Computed values

Compound  Symmetry  Case  Method  Remark  Result  lab value
iron pyrite (FeS2)  -  (001) facet, 10.7 Å film  DFT-PBEsol  doubtful  electron affinity 4.41 eV  -
TlGaAlP3  Imm2  (010) facet, 4.0 Å film  vdW-DF-cx  doubtful: it includes the strain energy of another functional's geometry  E_surf 0.71 J/m²  -
Sc3Y2N5  I4/mmm  (110) facet, 9.4 Å film  PET-OMat-S (machine-learned potential)  -  E_surf 0.94 J/m²  -
LiAg3C2O6  P1  -  DFT-PBE  doubtful: it includes the strain energy of another functional's geometry  ΔE_mix vs. P21/m Ag2CO3 and P21/m Li2CO3 19.23 meV atom⁻¹  -
α-MoTe2  -  isolated sheet, 1 layer  rev-vdW-DF2  doubtful  reciprocal of the direction-averaged inverse hole effective mass 0.707 m₀  -
Li2GaAlO4  C2/m  (010) facet, 4.3 Å film  DFT-PBEsol  -  E_surf 1.99 J/m²  -
Hf  Fm-3m  (110) surface, 18.7 Å film  DFT-PBE  -  work function 2.83 eV  Hf (hcp, P63/mmc): work function = 3.9 eV (photoemission)
Mo6AlSi  Pm-3  neutral Mo-on-Al antisite defect (Mo_Al), 32-atom cell, from the pure elements  PET-MAD-S 1.6 (machine-learned potential)  -  formation energy E_f 1.84 eV  -
β-Ge3N4  -  neutral Ge vacancy (V_Ge), 28-atom cell  WC  -  total magnetic moment per cell 4 μB; max. atomic spin moment m_s 0.387 μB  -
CuPt-ordered Ga2AsSb  R3m  (11-20) surface, 4.2 Å film  optB88-vdW  -  IP 5.07 eV  -
inverse spinel Mg2SnO4  Imma  Ga substituting for Sn (Ga_Sn), 1 in 4  r2SCAN+rVV10  doubtful: it includes the strain energy of another functional's geometry  substitution energy 1.97 eV  -
N-phase NaNbO3  -  Li substituting for Na (Li_Na), 1 in 8  DFT (LDA)  doubtful  substitution energy -0.10 eV  -
MoNi  -  (110) thin film, about 11 Å thick ({100} on the underlying cubic axes), with Pt for the outermost Ni  revPBE  -  work function 4.58 eV  -
FeNiF4  Cmmm  (010) facet, 10.1 Å film  PET-OMat-S (machine-learned potential)  -  E_surf 0.61 J/m²  -
Sc2Se2Te  R-3m  isolated sheet, 3 layers  rev-vdW-DF2  -  IP 5.81 eV  -
Si3C  Fmm2  -  DFT (LDA)  -  average distance from C to its 4 nearest neighbors 1.912 angstrom  -